Computed values

CdMnO$_{2}$ (space group Cm) by DFT (PBE) => mean distance from Mn to its 4 nearest neighbours 2.058 Å